Simulation summary

Q: What does GGA-PBEsol give for CoFeMn$_2$ (space group Pmm2, no. 25) (remark: doubtful)?
A: The volume per atom is 10.0 A^3/atom.

Task: estimate the r²SCAN result for HfZrO$_4$ (HZO) (space group P-4m2, no. 115) (+1.6% uniaxial strain along [110], other dimensions held).
Answer: conduction-band effective mass 0.90 mₑ

Task: estimate the PET-OMat-S (machine-learned potential) result for Ti$_2$NiS$_2$Se$_2$ (space group Cm, no. 8).
Answer: minimum optical phonon frequency ω$_{min}$ at the Γ point (imaginary modes negative) 103.0 cm⁻¹

Q: What does GGA-PBEsol give for phoenicochroite (Pb$_2$CrO$_5$) (+0.8% uniaxial strain along [100]) (remark: without LO-TO splitting)?
A: The highest phonon wavenumber at q = 0 (without LO–TO splitting) is 890 cm⁻¹.

Q: What does GGA-PBE give for TiAl (titanium aluminide) (space group P-6m2, no. 187) (+1% biaxial strain in the (0001) plane) (remark: without LO-TO splitting)?
A: The highest phonon wavenumber at q = 0 (without LO–TO splitting) is 337 cm⁻¹.

Q: What does GGA-PBEsol give for TaFeSr$_2$O$_6$ (space group P4/mmm, no. 123) (-1.6% uniaxial strain along [100])?
A: The net magnetic moment μ is 0.35 μ_B/atom.

Task: estimate the PBE+D3(BJ) result for Bi2Sb2As3Br3 (space group Cm) (-3.6% uniaxial strain along [010]).
Answer: DOS near E$_F$ (about ±0.2 eV) 0.255 states/eV per atom, E$_{strain}$ 4.771 meV/atom and applied uniaxial stress (σ > 0 for tension) -1.514 GPa

Task: estimate the RPBE result for RbCdF$_3$ (rubidium cadmium trifluoride) (space group Pm-3m, no. 221) (-0.75% biaxial strain in the (110) plane) (remark: doubtful).
Answer: m$_h$* (harmonic average over directions) 1.037 mₑ

Q: What does Stillinger-Weber (force field) give for HgCdTe$_2$ (space group P-4m2, no. 115)?
A: The minimum optical phonon frequency ω$_{min}$ at the Γ point (imaginary modes negative) is 63.94 cm⁻¹.

Task: estimate the optB88-vdW result for Mo$_2$W (space group C2/m, no. 12).
Answer: DOS near E$_F$ (about ±0.2 eV) 0.565 states/eV per atom

Task: estimate the GGA-PBE result for Al$_2$PAs (space group P3m1, no. 156) (on the lattice of Ga2PAs).
Answer: average nearest-neighbor distance ⟨d$_{NN}$⟩ 2.421 Å and average distance from the Al site to its 4 nearest neighbors 2.436 Å

Task: estimate the PET-OMat-S+D3(BJ) (machine-learned potential) result for Ga4Se3S (space group P3m1) (+1% uniaxial strain along [1-100]).
Answer: volume per atom 23.8 A^3/atom

Q: What does r²SCAN give for a nanosheet of GaTe (gallium(II) telluride) (remark: doubtful: it includes the strain energy of another functional's geometry)?
A: The formation energy from the elements is -0.43 eV atom⁻¹.

Q: What does r2SCAN+rVV10 give for In$_2$PAs (space group P3m1, no. 156) (P3m1 order with 33% unlike pairs) (remark: doubtful: it includes the strain energy of another functional's geometry)?
A: The energy relative to the P3m1 ordering with 17% unlike pairs is 0.177 meV/atom.

Q: What does SCAN give for VRuO$_4$ (space group Cmmm, no. 65) (remark: doubtful: it includes the strain energy of another functional's geometry)?
A: The formation energy from the elements is -1.90 eV atom⁻¹.

Task: estimate the PET-OMAD-S (machine-learned potential) result for HgMg$_2$PAs (space group P3m1, no. 156).
Answer: C$_{44}$ 24.44 GPa